Simulation summary

amorphous InGaZnO4, O atom (neighbours Ga at 1.86 Å (which has 4 O), Zn at 1.95 Å (4 O), In at 2.13 Å (6 O); 1.99 Å from the defect) at an O vacancy (charge +2; the missing O was bonded to 2 Ga and 1 Zn; nearest metals Ga at 2.1 Å, Zn at 2.2 Å, Ga at 2.6 Å, Zn at 3.0 Å and In at 3.2 Å), 1 eV broadening, energy scale calibrated to ZnO's measured peak; r²SCAN with a full core hole (remark: not checked against measurements; a learned potential made the glass); peak absorption cross section at the oxygen K edge (1st peak out of 4): 0.97 Mb; X-ray absorption cross-section σ at the 2nd of 4 O K-edge peaks: 0.91 Mb; oxygen K-edge X-ray absorption cross section at peak 3 of 4: 0.54 Mb; peak absorption cross section σ_peak at the oxygen K edge (4th peak out of 4): 0.46 Mb
amorphous In-Ga-Zn oxide (In:Ga:Zn = 1:1:2), O atom (neighbours Ga at 1.80 Å (which has 4 O), Zn at 1.91 Å (4 O), Zn at 1.95 Å (4 O)), defect-free, quenched sample 2, 1 eV broadening, energy scale calibrated to ZnO's measured peak; LAK with a full core hole on r²SCAN geometries (remark: not checked against measurements; a learned potential made the glass); peak photoabsorption cross section in the single-peaked O K-edge spectrum: 0.92 Mb
amorphous InGaO_x (In/Ga = 1/1), O atom (neighbours Ga at 1.87 Å (which has 5 O), Ga at 1.89 Å (5 O), In at 2.07 Å (5 O); 3.64 Å from the defect) at an O vacancy (charge +2; the missing O was bonded to 3 In; nearest metals In at 1.9 Å, In at 2.3 Å, In at 2.4 Å, In at 3.1 Å and Ga at 3.2 Å), 1 eV broadening applied, energy calibrant: measured ZnO peak; r²SCAN with half a core hole (remark: not checked against measurements; a learned potential made the glass); peak absorption cross section at the oxygen K edge (1st peak out of 3): 0.89 Mb; X-ray absorption cross-section σ at the 2nd of 3 O K-edge peaks: 0.84 Mb; oxygen K-edge X-ray absorption cross section at peak 3 of 3: 0.84 Mb
amorphous In-Ga-Zn oxide (In:Ga:Zn = 3:1:1), O atom (neighbours In at 2.01 Å (which has 5 O), In at 2.08 Å (6 O), In at 2.16 Å (5 O); 2.69 Å from the defect) at an O vacancy (charge +2; the missing O was bonded to 2 In and 2 Zn; nearest metals Zn at 2.2 Å, In at 2.4 Å, In at 2.5 Å, Zn at 2.7 Å and Ga at 3.4 Å), 1 eV broadening, energy scale calibrated to ZnO's measured peak; LAK with a full core hole on r²SCAN geometries (remark: not checked against measurements; a learned potential made the glass); peak absorption cross section at the oxygen K edge (1st peak out of 4): 0.76 Mb; X-ray absorption cross-section σ at the 2nd of 4 O K-edge peaks: 0.80 Mb; oxygen K-edge X-ray absorption cross section at peak 3 of 4: 0.56 Mb; peak absorption cross section σ_peak at the oxygen K edge (4th peak out of 4): 0.37 Mb
amorphous InZnO_x (In/Zn = 1/3), O atom (neighbours Zn at 2.04 Å (which has 4 O), Zn at 2.04 Å (5 O), In at 2.11 Å (6 O), In at 2.21 Å (6 O)), quenched structure 2, no defects, broadening of 1 eV, energy axis shifted so the ZnO peak matches experiment; r²SCAN with a full core hole (remark: not checked against measurements; a learned potential made the glass); peak absorption cross section at the oxygen K edge (1st peak out of 2): 0.86 Mb; X-ray absorption cross-section σ at the 2nd of 2 O K-edge peaks: 0.96 Mb
amorphous In-Ga-Zn oxide (In:Ga:Zn = 1:1:4), O atom (neighbours Ga at 1.81 Å (which has 4 O), Zn at 1.86 Å (4 O), Zn at 2.03 Å (5 O)), defect-free, quenched sample 1, 1 eV broadening, energy scale calibrated to ZnO's measured peak; r²SCAN with half a core hole (remark: not checked against measurements; a learned potential made the glass); peak absorption cross section at the oxygen K edge (1st peak out of 4): 1.22 Mb; X-ray absorption cross-section σ at the 2nd of 4 O K-edge peaks: 0.97 Mb; oxygen K-edge X-ray absorption cross section at peak 3 of 4: 0.53 Mb; peak absorption cross section σ_peak at the oxygen K edge (4th peak out of 4): 0.52 Mb
amorphous mixed oxide of indium, gallium and zinc in the atomic proportions 2:1:2, O atom (neighbours Ga at 1.78 Å (which has 4 O), Ga at 1.91 Å (5 O), In at 2.15 Å (6 O)), quenched structure 4, no defects, broadening of 1 eV, energy axis shifted so the ZnO peak matches experiment; LAK with a full core hole on r²SCAN geometries (remark: not checked against measurements; a learned potential made the glass); peak absorption cross section at the oxygen K edge (1st peak out of 3): 0.97 Mb; X-ray absorption cross-section σ at the 2nd of 3 O K-edge peaks: 0.87 Mb; oxygen K-edge X-ray absorption cross section at peak 3 of 3: 0.67 Mb
amorphous mixed oxide of indium, gallium and zinc in the atomic proportions 2:1:1, mean spectrum of 8 random O atoms, quenched structure 4, no defects, broadening of 1 eV, energy axis shifted so the ZnO peak matches experiment; LAK with a full core hole on r²SCAN geometries (remark: not checked against measurements; a learned potential made the glass); peak absorption cross section at the oxygen K edge (1st peak out of 2): 0.86 Mb; X-ray absorption cross-section σ at the 2nd of 2 O K-edge peaks: 0.69 Mb